DFT results

TiTaAl₆ [#65], -3% biaxial strain in the (001) plane by r2SCAN -> average DOS within approximately ±0.2 eV of the Fermi level 0.275 states/eV per atom
NiMn₂Zn [#123] by revPBE -> frequency of the lowest Γ-point optical mode (negative values denote imaginary frequencies) 50.15 cm⁻¹
Ag₂TaNbO₆ [#146], +1.2% biaxial strain in the (0001) plane by PBEsol -> calculated direct band gap 1.855 eV
GaAlAsSb [#160] by PBE -> average volume per atom 27 Å3/atom